formula & space group & theory & theoretical band gap [eV] \\
\hline
CaMnSiCO6 & R3, no. 146 & evGW@r²SCAN & 6.13 \\